Simulation summary

compound  space group  case  functional  remark  hole mass (harmonic mean over directions) [m_e]
ordered Mg$_{0.75}$Zn$_{0.25}$S  C2/m, no. 12  -  DFT (PBEsol)  doubtful  0.695
YAlBN3  P3m1  -  rev-vdW-DF2  -  2.293
Sc$_2$Se$_2$Te  -  two-dimensional (2D) nanosheet, strained -0.75% along both in-plane axes  GLLB-SC  -  0.351
Hf2IrAgSn2  R3m  -1.6% uniaxial strain along [1-100]  SCAN  -  0.507
LuNbO4  P-4m2  on the lattice of ScNbO4  LAK  -  1.411
Ga$_6$AsN$_5$  P31m, no. 157  -  DFT-LDA  -  0.283
In$_3$P$_2$As  Pmm2, no. 25  -  r2SCAN meta-GGA  -  0.130
ScInGa$_2$O$_6$  R3, no. 146  -  DFT (PBEsol)  doubtful  1.937